DFT results

* Hf in place of one Ni atom 3.4 Å below the ferromagnetic Ni(100) surface: rev-vdW-DF2 height of Hf above the clean surface's top atoms -3.40 Å, displacement of Hf from the lattice site 0.05 Å, distance from Hf to the nearest Ni 2.51 Å, Bader charge of Hf 1.38 e, change in the slab's magnetic moment -3.8 μB, largest displacement of a host atom 0.14 Å